Calculated properties

Within PBE+D3(BJ), CsRbSnBr6 [#216] is found to have an atomic volume of 34.9 Å^3/atom.